tetragonal La2Cu2AsO2Te (space group P4mm)
functional: DFT-r2SCAN
bandgap calculated with spin–orbit coupling (SOC): 0.00 eV